Computed values

hexagonal Sc3NiGa3Sn2 (No. 189) by DFT (r2SCAN) -> volume 19.1 Å³ per atom
hexagonal UAu2 (No. 191) by DFT (r2SCAN) -> colour CIELAB (L*) 78, colour CIELAB (a*) 1, colour CIELAB (b*) 1, colour CIELAB (C*) 2